MS-B86bl predicts that ZrNb2Ti3Ge2Si (Amm2) (remark: doubtful: it includes the strain energy of another functional's geometry) has an E_mix (ref. Zr3Ti3Ge2Si and Nb3Ti3Ge2Si, both P-62m) of -10.05 meV atom⁻¹.